Simulation summary

We ran MACE-MPA-0 (machine-learned potential) on Sr$_4$Sn$_2$TeSe$_5$ [C2/m, no. 12] and found that its isotropic shear modulus μ (Hill approximation) is 23.69 GPa, its Young's modulus E in the Hill approximation is 59.25 GPa, its ν$_{VRH}$ is 0.251, its polycrystalline longitudinal sound velocity is 3.825 km s⁻¹, its transverse elastic wave velocity in the polycrystal is 2.207 km s⁻¹ and its elastic Debye temperature θ$_D$ is 230.8 K.